Simulation summary

DFT-PBEsol gives CuAu-type In<sub>0.5</sub>Ga<sub>0.5</sub>P a bulk elastic modulus of 75 GPa. SevenNet-0 (machine-learned potential) gives rock-salt SnS [Fm-3m, no. 225] a bulk elastic modulus of 53 GPa. Measurements on SnS (alpha) find a bulk modulus of 36.6 GPa. Stillinger-Weber (force field) predicts that ordered CdSe<sub>0.25</sub>S<sub>0.25</sub>Te<sub>0.5</sub> [Pm, no. 6] has a bulk elastic modulus of 48 GPa. PET-OMat-S (machine-learned potential) predicts that Ta2HfC3 [I4/mmm] has a bulk elastic modulus of 283 GPa. PET-MAD-S 1.6 (machine-learned potential) predicts that zinc-blende AlAs [F-43m, no. 216] has a bulk elastic modulus of 68 GPa. Measurements on AlAs (F-43m) find a bulk modulus of 77 GPa (zincblende). DFT (LDA) gives bromargyrite (AgBr) a bulk elastic modulus of 64 GPa. When it is measured, the bulk modulus is 40.6 GPa. DFT-PBEsol predicts that GaBP<sub>2</sub> [P3m1, no. 156] has a bulk elastic modulus of 110 GPa. MACE-MPA-0 (machine-learned potential) predicts that NbGeO4 [Cmmm] has a bulk elastic modulus of 190 GPa.